Compound; Space group; Case; Method; Remark; Result
W2Ti2Ge3Si5; No. 99; -; DFT-r2SCAN; -; "density 7.939 g/cm³; mean distance to the nearest neighbour 2.648 Å; lattice constant a 4.588 Å; lattice constant c 8.165 Å; mean distance from the Ti site to its 10 nearest neighbours 2.686 Å"
CsIrTe2; No. 194; -; DFT (LDA); -; hole mass (harmonic mean over directions) 0.954 m_e
Sr2PdPtAs2; No. 7; -; WC; -; density of states within about 0.4 eV of the Fermi level 0.428 states/eV per atom
La3N2S; No. 12; -; DFT (LDA); -; volume 20 Å³/atom
YBiO2S; P3m1; -; DFT-PBEsol; -; formation energy -2.2 eV/atom
GeSn9; No. 160; -; PET-OMat-S (machine-learned potential); -; volume 36 Å³/atom
AgCd2InS4; No. 121; -; SevenNet-l3i5+D3(BJ) (machine-learned potential); -; bulk modulus 60 GPa
WMo3Se4Te4; P3m1; +3.38% shear strain between [1-100] and [11-20]; HSE06+D3(BJ); -; calculated band gap 0.6 eV
NaCdAs; No. 187; -; mBEEF; -; density of states within about 0.2 eV of the Fermi level 0.084 states/eV per atom
Ga3Al4P7; I-4m2; on the lattice of Ga3Al4As7; DFT-HSE06; -; calculated smallest direct gap 2.353 eV
Au3Co2NiO6; No. 12; -; GAM; "not the ground state; doubtful: the run may have ended in a false, metastable or unconverged electronic or spin state"; net magnetic moment 0.0 μB/atom
B2PSb; R3m; -; PET-OMat-S+D3(BJ) (machine-learned potential); -; "mean lattice thermal conductivity at 300 K 110.8 W/(m K); lattice thermal conductivity across the c axis at 300 K 142.6 W/(m K); mean lattice thermal conductivity at 300 K with a single isotope of each element 128.8 W/(m K)"